Ga3AlPSb3 (space group Cm) by GGA-PBEsol -> cell volume per atom 26.3 A^3/atom